Simulation summary

PET-MAD-S 1.6+D3(BJ) (machine-learned potential) run on trigonal Al2As3Ga3N3Sb(10-10) (space group P31m, trigonal), thickness t = 10.3 Å finished: surface energy per unit area = 0.1 J m⁻²